Simulation summary

According to HISS, a-Al2O3/a-SiO2 interface with a nearby oxygen vacancy (0.5 Å into the amorphous SiO2 from interface 1, at a site bonded to 1 Al + 1 Si) (remark: one site in one model; the same calculation in HSE06 missed its lab check) has a trap energy ET − EV for the +2/0 transition, with respect to the a-Al2O3 valence band of 2.76 eV.